hexagonal Bi1 F1 S1 (space group No. 194); r2SCAN; average net Bader charge per Bi atom 1.73 e; average net Bader charge per S atom -0.95 e; average net Bader charge per F atom -0.78 e